First-principles data

4H-silicon carbide, complex formed by a substitutional Al impurity at the Si site and C on the Si site, 4H polytype, charge 0, spin 1/2, on the quasi-cubic site of Si and the quasi-cubic site of Si, about C1 symmetry, nucleus: C with 1 C at 1.59 Å, 2 Si at 1.94 Å and 1 Al at 2.16 Å, with the most spin
functional: HSE
¹³C Fermi contact term a: 44.2 MHz
¹³C anisotropic hyperfine parameter b (A∥ = a + 2b): 40.2 MHz
net spin within the atom's Voronoi cell: 0.414 electrons
local s-channel spin population (PAW-sphere projection): 0.014 electrons
p contribution to the site's PAW-sphere spin magnetisation: 0.226 electrons

cubic carbon (C) (Fd-3m), complex formed by substitutional Al and a C self-interstitial, charge -2, spin 1/2, about Cs symmetry, nucleus: C with 4 C at 1.44 to 1.58 Å, 2.22 Å from the atom with the most spin, mean of 2 alike
functional: PBEsol on HSE06 geometries
¹³C Fermi contact term a: 68.1 MHz
¹³C anisotropic hyperfine parameter b (A∥ = a + 2b): 5.10 MHz
net spin within the atom's Voronoi cell: 0.040 electrons